{"formula": "Bi (0001)–monolayer PbI₂ interface", "xc": "r2SCAN+rVV10 with HSE06 band edges", "remark": "this method failed a lab check: a barrier's change between two contacts, against spectra", "n-type SBH [eV]": -0.203}
{"formula": "a-Al₀.₇Nb₀.₃O₁.₈ on 4H-SiC", "xc": "r2SCAN with hybrid band edges", "remark": "a learned potential made the glass; this method failed a lab check: barrier for electrons", "electron tunneling barrier [eV]": 0.394}
{"formula": "FeCo (110)/Bi₁₂GeO₂₀ (110)", "xc": "r2SCAN+rVV10 with HSE06 band edges", "remark": "this method failed a lab check: a barrier's change between two metals on one substrate", "n-type SBH [eV]": 0.86}
{"formula": "TaAs (001)/As₂O₅ (100)", "xc": "r2SCAN+rVV10 with HSE06 band edges", "remark": "this method failed a lab check: a barrier's change between two metals on one substrate", "n-type SBH [eV]": 0.13}
{"formula": "monolayer Bi2Te3 on graphite", "xc": "r2SCAN+rVV10 with HSE06 band edges", "remark": "this method failed a lab check: a barrier's change between two contacts, against spectra", "n-type SBH [eV]": -0.578, "p-type SBH [eV]": 1.016}
{"formula": "monolayer BiOCl on Mo(100)", "xc": "r2SCAN+rVV10 with HSE06 band edges", "remark": "this method failed a lab check: a barrier's change between two contacts, against spectra", "n-type SBH [eV]": -0.647}
{"formula": "AuAl₂ (111)–monolayer Bi₂Se₃ interface", "xc": "r2SCAN+rVV10 with HSE06 band edges", "remark": "this method failed a lab check: a barrier's change between two contacts, against spectra", "n-type SBH [eV]": -1.138}
{"formula": "Ta (110)–γ-LiAlO2-type LiAlO₂ (100) interface", "xc": "r2SCAN+rVV10 with HSE06 band edges", "n-type SBH [eV]": 2.17}